Simulation summary

[DD-PBE0 on HSE06 geometries] corundum (alumina), C–C defect pair (C_{O}–C_{O}), charge 0, spin 1, about C1 symmetry, nucleus: Al with 5 O at 1.86 to 2.02 Å and 1 C at 2.05 Å, 2.95 Å from the atom with the most spin (remark: the isotropic part lacks core polarization): ²⁷Al isotropic hyperfine coupling constant = 93.6 MHz, b(²⁷Al) = (A_∥ − A_iso)/2 = 6.48 MHz
[DD-PBE0 on HSE06 geometries] aluminum nitride, O–Si defect pair (O_{N}–Si_{Al}), charge +1, spin 1/2, about Cs symmetry, nucleus: Al with 4 N at 1.88 to 1.91 Å, 2.99 Å from the atom with the most spin, mean of 2 alike (remark: this charge is never the stable one; the isotropic part lacks core polarization): ²⁷Al isotropic hyperfine coupling constant = 5.69 MHz, b(²⁷Al) = (A_∥ − A_iso)/2 = 1.14 MHz